Simulation summary

With DFT-r2SCAN, we obtain for an O atom (bonded to 1 In and 2 Ga; 2.85 Å from the defect) at an O vacancy (charge 0; the missing O was bonded to 1 In and 2 Ga; nearest metals Ga at 1.4 Å, Ga at 1.5 Å, In at 2.3 Å, In at 3.3 Å and In at 3.7 Å) in a-InGaZnO4 cooled at a rate of 270 × 10¹² K/s (remark: such values missed their lab check; a learned potential made the glass; includes a lasting rearrangement of the glass) a quadrupole coupling C_Q of ¹⁷O of 4.77 MHz and a field-gradient asymmetry η of 0.45.
With DFT-r2SCAN, we obtain for cleavage on the (100) plane of LiF (lithium fluoride) [Fm-3m] (cleaved between atomic layers 1.99 Å apart, each surface terminated by both Li and F) (remark: on a k-mesh that may miss the band edges) a calculated band gap (at a rigid opening of 1.4 Å) of 7.64 eV, a calculated band gap (at a rigid opening of 1.9 Å) of 7.22 eV, a calculated band gap (at a rigid opening of 2.6 Å) of 6.95 eV and a calculated band gap (at a rigid opening of 3.6 Å) of 6.92 eV.
With r²SCAN+rVV10, we obtain for tetragonal (P42/nmc) HfO2 co-doped with 3.12 at.% Ca and 6.25 at.% Nb (cation basis) (0 GPa, Hf29Nb2CaO64 quasirandom supercell, single configuration) (remark: the tetragonal cell is distorted, and is tetragonal only on average) an effective coordination number of Nb of 5.4, a mean bond length of Nb of 1.967 Å, an effective coordination number of Hf of 6.8, a mean bond length of Hf of 2.139 Å, an effective coordination number of Ca of 7.9 and a mean bond length of Ca of 2.356 Å.
With LDA on r²SCAN+rVV10 geometries, we obtain for a free-standing HfO2 slab (parent phase: monoclinic P21/c, orientation: (-101), cation layers: 8) (H2O coverage of 2 per 35 Å² on each side) (remark: the same calculation in r2SCAN+rVV10 missed its lab check) a surface energy (mean of both faces, relative to the crystal and free H2O at 0 K) of 0.0 J/m² and an energy change from the bare film (per H2O taken up, negative if favorable) of -1.894 eV.
Calculations on RuO4 adsorbed on bare amorphous Al2O3 substrate (1.11 nm² periodic slab model) with rev-vdW-DF2//r²SCAN+rVV10 (remark: this method missed its lab check on desorption; one patch of a glass that a learned potential made) yield a molecular adsorption energy (negative if bound) of -1.32 eV.
Calculations on the aqueous [ZnF(OH)(H2O)3] complex (trig. bipyramidal, 2S + 1 = 1) with ωB97M-V/SMD//B3LYP-D4 with no outer waters yield an intrinsic atomic orbital charge on Zn of 1.56 e, an intrinsic atomic orbital charge on the F ligand of -0.88 e, an intrinsic atomic orbital charge on the hydroxide ligand of -0.84 e, a mean intrinsic atomic orbital charge per water ligand of 0.05 e and an intrinsic atomic orbital charge on the most positive H of 0.433 e.
Calculations on the gas-phase dissociative electron attachment e⁻ + MeOH → OCH3⁻ + H (parent molecule: methanol) with ωB97M-V//ωB97X-D3(BJ) (remark: not checked against measurements) yield a thermochemical threshold energy at 0 K of 2.88 eV.
Calculations on an isolated pair of neutral Ag and Pb atoms (lowest electronic state found) with scalar-relativistic r²SCAN yield an energy of the next electron configuration found above the lowest (1.5 Å apart) of 0.62 eV, an energy of the next electron configuration found above the lowest (1.6 Å apart) of 0.21 eV, an energy of the next electron configuration found above the lowest (1.8 Å apart) of 0.31 eV, an energy of the next electron configuration found above the lowest (2 Å apart) of 0.59 eV, an energy of the next electron configuration found above the lowest (2.2 Å apart) of 0.74 eV and an energy of the next electron configuration found above the lowest (2.4 Å apart) of 0.82 eV.
Calculations on the step along [010] on the Al-ended (100) surface of RuAl (ruthenium aluminide) [Pm-3m] (unreconstructed, one layer high, from the vicinal (401) surface with terraces 11.9 Å wide, second lowest-energy edge termination in PBEsol at midway chemical potentials, whose least coordinated atom is Al with 8 neighbours, with 0.5 fewer Al atoms per period than the crystal and its terraces would have) with LDA on rescaled PBEsol geometries (remark: the same calculation in r2SCAN+rVV10 missed its lab check) yield a step formation energy per period (chemical potentials midway between the pure elements' limits) of 1196 meV, a step formation energy per length (chemical potentials midway between the pure elements' limits) of 404.0 meV/Å, a step formation energy per period (Ru-rich, at pure Ru's chemical potential) of 882 meV and a step formation energy per period (Al-rich, at pure Al's chemical potential) of 1510 meV.
With DFT-PBEsol, we obtain for the band of the C-C stretch of CH3 bonded to C (mixed with the rock of CH3 bonded to C; 2 modes per cell) at the reacting site after the step O-H* + Mo(NtBu)2(NMe2)2 → O-Mo(NtBu)2(NMe2)* + HNMe2 on (101) surface of α-cristobalite SiO2 with 4.9 Q³ silanols/nm² (slab model with a cell area of 1.6 nm²) (remark: not checked against measurements; the product may have lower forms) an infrared intensity (per cell, field normal to the surface) of 1.3 km/mol.
Calculations on SnO2 (P42/mnm) with Ce on 4.17% of the Sn sites (1.1×10²¹ cm⁻³) (periodic array of neutral dopants, at the undoped r2SCAN lattice, site symmetry mmm) with DFT-r2SCAN (remark: not checked against measurements) yield a mean nearest-neighbor distance of Ce of 2.204 Å, a shortest nearest-neighbor distance of Ce of 2.179 Å, a longest nearest-neighbor distance of Ce of 2.216 Å, a displacement of Ce from the lattice site of 0.00 Å and a mean nearest-neighbor distance of the replaced atom in the undoped host of 2.064 Å.
Calculations on gaseous HCS (name: thioformyl radical) with r²SCAN-D4//ωB97X-D3(BJ) yield an adiabatic ionization energy of 7.84 eV.